With PBE+D3(BJ), we obtain for the (11-20) face of CaKCO3F (space group P-6m2) (5.1 Å film) a conduction band minimum below the vacuum level of 1.05 eV. Calculations on the (110) face of Pb3S2Se (space group I4/mmm) (9.1 Å film) with DFT (PBEsol) yield a conduction band minimum below the vacuum level of 3.63 eV. Calculations on the (100) surface of In2BSb3 (space group Imm2) (4.2 Å film) with DFT (r2SCAN) yield a conduction band minimum below the vacuum level of 3.85 eV. Calculations on the (100) surface of Nb2S5 (space group C2) (11.7 Å film) with HSE06+D3(BJ) yield a conduction band minimum below the vacuum level of 5.60 eV. With r2SCAN+rVV10, we obtain for a (001) film of MgO (about 8 Å thick, with Zn for the outermost Mg) a conduction band minimum below the vacuum level of 3.13 eV. With DFT (PBE), we obtain for the (110) face of Ba2CaMoO6 (barium calcium molybdenum oxide) (space group Fm-3m) (6.0 Å film) a conduction band minimum below the vacuum level of 2.22 eV. With DFT (r2SCAN), we obtain for a 2D sheet of In2TeSe (space group P3m1) (3 layers) (remark: doubtful) a conduction band minimum below the vacuum level of 4.55 eV. Calculations on a 2D sheet of bulk Janus 3R-MoSSe (1 layer) with rev-vdW-DF2 (remark: doubtful) yield a conduction band minimum below the vacuum level of 3.70 eV.